Calculated properties

Calculations on CH3C(C)CH2 adsorbed on Mo(110) with rev-vdW-DF2 yield a q_Bader(ads) of -1.21 e, a ΔΦ upon adsorption (1 adsorbate per 1.12 nm²) of -0.40 eV and an upper end of the adsorbate's harmonic vibrational spectrum of 3011 cm-1.